DFT results

r2SCAN+rVV10 gives free-standing 1T-SnS₂ monolayer with an Sn interstitial inside the layer a most stable charge state for E_F at midgap of 1 e. r2SCAN+rVV10 gives an adatom of C on free-standing monolayer 2H-WS2 a most stable charge state for E_F at midgap of 0.00 e. HSE predicts that a vacancy of S in free-standing monolayer MoS2 (2H) under 2% biaxial compression has a most stable charge state for E_F at midgap of 0.00 e, a most positive stable charge state of 0.00 e and a lower end of the range of stable charges of -1 e. dielectric-dependent range-separated hybrid r2SCAN gives substitutional Mo on the Pt site in freestanding 1T-PtSe₂ monolayer a most stable charge state for E_F at midgap of 0.00 e, a most positive stable charge state of 1 e and a lower end of the range of stable charges of -1 e. rev-vdW-DF2 predicts that Au_Pd substitutional impurity in unsupported 2D penta-PdS₂ has a most stable charge state for E_F at midgap of 0.00 e. HSE predicts that Ge_Se in free-standing monolayer InSe has a most stable charge state for E_F at midgap of 0.00 e, a most positive stable charge state of 1 e and a lower end of the range of stable charges of -1 e. dielectric-dependent range-separated hybrid r2SCAN gives a vacancy of Ga in free-standing monolayer GaSe a most stable charge state for E_F at midgap of -1 e, a most positive stable charge state of 1 e and a lower end of the range of stable charges of -2 e. r2SCAN+rVV10 predicts that interstitial Se inside the layer in free-standing monolayer WSe2 (2H) under 2% biaxial tension has a most stable charge state for E_F at midgap of 0.00 e. HSE gives complex of O_Te and an adjacent in-plane V_Te in a free-standing 2H-phase MoTe₂ monolayer a most stable charge state for E_F at midgap of 0.00 e, a most positive stable charge state of 0.00 e and a lower end of the range of stable charges of -1 e. HSE gives an adatom of F on free-standing monolayer h-BN a most stable charge state for E_F at midgap of -1 e, a most positive stable charge state of 0.00 e and a lower end of the range of stable charges of -1 e. HSE predicts that a vacancy of Ge in free-standing monolayer GeSe (puckered) has a most stable charge state for E_F at midgap of 0.00 e, a most positive stable charge state of 0.00 e and a lower end of the range of stable charges of -2 e. r2SCAN+rVV10 predicts that S adsorbed on free-standing monolayer 1T-ZrS₂ has a most stable charge state for E_F at midgap of 0.00 e. rev-vdW-DF2 gives gallium vacancy in free-standing single-layer GaS a most stable charge state for E_F at midgap of -1 e. rev-vdW-DF2 gives complex of N_Se and an adjacent in-plane V_Se in a free-standing 2H-phase MoSe₂ monolayer a most stable charge state for E_F at midgap of -1 e. HSE predicts that Pt_Pd substitutional impurity in unsupported 2D penta-PdSe₂ has a most stable charge state for E_F at midgap of 0.00 e and an only stable charge state of 0.00 e. dielectric-dependent range-separated hybrid r2SCAN gives Ge on S's site in free-standing monolayer 1T-HfS2 (remark: a further charge may be stable) a most stable charge state for E_F at midgap of 2 e, a most positive stable charge state of 2 e and a lower end of the range of stable charges of -2 e.